First-principles data

Calculations on KVS2 in No. 160 (using the KVSe2 cell parameters) with PBEsol yield an average nearest-neighbour interatomic distance of 2.694 angstrom and an average distance from the S site to its 3 nearest neighbors of 2.517 angstrom. With r²SCAN, we obtain for CoAl2O4 spinel (using the CoNi2O4 cell parameters) an average nearest-neighbour interatomic distance of 1.931 angstrom and an average distance from the Al site to its 6 nearest neighbors of 1.925 angstrom. With PBEsol, we obtain for C15 TaV2 in No. 227 (using the HfV2 cell parameters) an average nearest-neighbour interatomic distance of 2.706 angstrom and an average distance from the Ta site to its 16 nearest neighbors of 3.033 angstrom. Calculations on CoRuGeSi in Pmm2 (on the lattice of CoNiGeSi) with PBEsol yield an average nearest-neighbour interatomic distance of 2.316 angstrom and an average distance from the Ru site to its 12 nearest neighbors of 2.608 angstrom. Calculations on Sr3FeN3 in No. 176 (using the Ba3FeN3 cell parameters) with PBEsol yield an average nearest-neighbour interatomic distance of 2.138 angstrom and an average distance from the Sr site to its 6 nearest neighbors of 2.880 angstrom. With r²SCAN, we obtain for YSc2Al2N5 in R3m (on the lattice of YSc2Ga2N5) an average nearest-neighbour interatomic distance of 2.221 angstrom and an average distance from the Al site to its 6 nearest neighbors of 2.167 angstrom. With PBE, we obtain for Bi2FeAlO6 in No. 146 (+1.5% (0001) biaxial strain, out-of-plane dimension fixed) an average nearest-neighbour interatomic distance of 2.009 angstrom, a shortest O nearest-neighbour distance of 1.907 angstrom and a largest O–ligand distance in the first coordination shell of 2.040 angstrom. Calculations on NbSSe in No. 187 (+1.5% (0001) biaxial strain, out-of-plane dimension fixed) with PBE+D3(BJ) yield an average nearest-neighbour interatomic distance of 2.539 angstrom, a shortest Se nearest-neighbour distance of 2.591 angstrom and a largest Se–ligand distance in the first coordination shell of 2.592 angstrom. Calculations on Cr4GaS8 in No. 216 (using the V4GaS8 cell parameters) with PBE yield an average nearest-neighbour interatomic distance of 2.304 angstrom and an average distance from the Cr site to its 6 nearest neighbors of 2.371 angstrom. With PBEsol, we obtain for Rh3Co7 in No. 156 (+2% (0001) biaxial strain, out-of-plane dimension fixed) an average nearest-neighbour interatomic distance of 2.490 angstrom, a shortest Rh nearest-neighbour distance of 2.559 angstrom and a largest Rh–ligand distance in the first coordination shell of 2.718 angstrom. With r²SCAN, we obtain for In2O2Te in No. 139 (using the Bi2O2Te cell parameters) an average nearest-neighbour interatomic distance of 2.502 angstrom and an average distance from the In site to its 4 nearest neighbors of 2.234 angstrom. Calculations on Mg2HfSiO6 in R3 (on the lattice of Mg2TiSiO6) with PBE yield an average nearest-neighbour interatomic distance of 1.867 angstrom and an average distance from the Hf site to its 6 nearest neighbors of 2.080 angstrom. With PBE, we obtain for sanmartinite (ZnWO4) (+2% (100) biaxial strain, out-of-plane dimension fixed) an average nearest-neighbour interatomic distance of 1.902 angstrom, a shortest W nearest-neighbour distance of 1.816 angstrom and a largest W–ligand distance in the first coordination shell of 2.177 angstrom. With PBEsol, we obtain for Mo6PtNi in No. 123 (using the Fe6PtNi cell parameters) an average nearest-neighbour interatomic distance of 2.477 angstrom and a mean distance between the Mo site and its first-shell neighbors of 2.614 angstrom. Calculations on AgAlO2 in No. 156 (using the AgGaO2 cell parameters) with LDA yield an average nearest-neighbour interatomic distance of 1.873 angstrom and an average distance from the Al site to its 4 nearest neighbors of 1.827 angstrom. With PBE, we obtain for CsRbZrCl6 in No. 216 (uniaxially strained by +1.6% along [110], zero transverse strain) an average nearest-neighbour interatomic distance of 2.767 angstrom, a shortest Cs nearest-neighbour distance of 3.753 angstrom and a largest Cs–ligand distance in the first coordination shell of 3.811 angstrom.